HfPdCuSi2 (1 0 0) [I-4m2], 7.5 Å thick film; r²SCAN+D3(BJ)-ATM+SOC (remark: doubtful: it includes the strain energy of another functional's geometry); surface energy 2.2 J/m²